DFT results

the reaction of HfH3F with H2 to form HfH4 and HF in the gas phase was studied in ωB97X-D3(BJ), where its Hf-F distance (reacting bond in the first reactant) equals 1.89 Å, its Hf-F Mayer bond order (reacting bond in the first reactant) equals 1.04, its Hirshfeld charge on the Hf in the first reactant equals 0.81 e, its H-H distance (reacting bond in the second reactant) equals 0.76 Å and its H-H Mayer bond order (reacting bond in the second reactant) equals 1.00. Within ωB97X-D3(BJ), the reaction of HfF4 with HBr to form HfBrF3 and HF in the gas phase is found to have a Hf-F distance (reacting bond in the first reactant) of 1.90 Å, a Hf-F Mayer bond order (reacting bond in the first reactant) of 0.98, a Hirshfeld charge on the Hf in the first reactant of 1.07 e, a H-Br distance (reacting bond in the second reactant) of 1.42 Å and a H-Br Mayer bond order (reacting bond in the second reactant) of 0.99.